Calculated properties

When tantalum-site titanium (Ti_Ta) (next to 7 Al, 5 Cu, 1 Ta and 3 W) in Al4 Cu4 Ta3 W1 (space group Cm) (substitution level 1/9) is calculated with DFT-PBEsol, the substitutional energy is -0.02 eV.

When In substituting for Au (site 2 of 5) in TiAu9 (space group C2/m) (1 in 27) is calculated with GAM (remark: doubtful: it includes the strain energy of another functional's geometry), the substitutional energy is -0.51 eV.

When Ta substituting for Hf in SrHfIr2Al (space group I-4m2) (1 in 5) is calculated with DFT-PBEsol, the substitutional energy is 0.60 eV.

When copper-site zinc (Zn_Cu) in Cu2 Mg1 Sc1 (space group P4/mmm) (substitution level 1/16) is calculated with DFT-PBEsol, the substitutional energy is -0.15 eV.

We ran PET-OMat-S (machine-learned potential) on indium-site iron (Fe_In) in Ag1 In1 Te2 (space group I-42d) (substitution level 1/10) and found that its substitutional energy is 1.53 eV.

When titanium-site tin (Sn_Ti) in Te4 Ti1 Zr1 (space group P2/m) (substitution level 1/4) is calculated with r²SCAN+SOC (remark: doubtful: it includes the strain energy of another functional's geometry), the substitutional energy is 2.31 eV.

When aluminum-site ruthenium (Ru_Al) in D03-ordered Fe3Al (substitution level 1/8) is calculated with PET-OMat-S (machine-learned potential), the substitutional energy is 1.09 eV.

We ran SCAN+rVV10 on gold-site silver (Ag_Au) (8-fold site) in Au6 Mg1 (space group P4/mmm) (substitution level 1/24) (remark: doubtful: it includes the strain energy of another functional's geometry) and found that its substitutional energy is 0.02 eV.

We ran BLYP on B substituting for Cu in stannite-type Cu2ZnGeS4 (1 in 8) (remark: doubtful: it includes the strain energy of another functional's geometry) and found that its substitutional energy is 1.76 eV.

We ran DFT-PBEsol on Hf substituting for Ta in LiTaCoGa (space group F-43m) (1 in 8) and found that its substitutional energy is -0.13 eV.

When carbon-site sulfur (S_C) (site 3 of 3) in C6 Nb5 Ta1 (space group P-3m1) (substitution level 1/24) is calculated with r²SCAN+SOC (remark: doubtful: it includes the strain energy of another functional's geometry), the substitutional energy is 0.44 eV.

When Ga substituting for Be in Be2Cl3I (space group Cm) (1 in 12) is calculated with r²SCAN+D3(BJ), the substitutional energy is 2.26 eV.